Computed values

| compound | symmetry | functional | result |
|---|---|---|---|
| TaSr2O4 | I4/mmm | r2SCAN | average volume per atom 14.6 Å³/atom |
| YbSrRb2As2 | P-4m2 | r2SCAN+rVV10 | average electron effective mass 0.59 m_e |
| IrLuGe | Pnma | r2SCAN | mean Bader basin volume V_Bader of Lu 13.8 Å3; mean Bader basin volume V_Bader of Ir 23.2 Å3; mean Bader basin volume V_Bader of Ge 16.3 Å3 |
| LaAgIn6 | P4/mmm | r2SCAN | interband contribution to ε_2 at 0.5 eV 115; interband contribution to ε_2 at 0.75 eV 46; interband contribution to ε_2 at 1 eV 36; interband contribution to ε_2 at 1.25 eV 29; interband contribution to ε_2 at 1.5 eV 31; interband contribution to ε_2 at 2 eV 28 |
| Se2F | P1 | r2SCAN+rVV10 | elastic modulus c24 -3.5 GPa; elastic modulus c25 5.0 GPa; elastic modulus c26 1.0 GPa; elastic modulus c34 1.8 GPa; elastic modulus c35 8.5 GPa; elastic modulus c36 -2.6 GPa |
| Hf4GaS8 | F-43m | r2SCAN | occupation n_4s per Ga atom 1.3; occupied Ga 4s band center relative to the Fermi level -7.18 eV; occupation n_4p per Ga atom 1.5; occupation n_5d per Hf atom 2.8; occupation n_3p per S atom 4.6; occupied S 3p band center relative to the Fermi level -4.62 eV |
| Ga9Fe2Sr | P6/mmm | r2SCAN | perceptual lightness L* 83; a* coordinate in CIELAB color space -2; colour coordinate b* 2; CIELAB chroma C* 3 |
| NiFe3Cr2P6O24 | P1 | r2SCAN+U | average volume per atom 11.7 Å³/atom |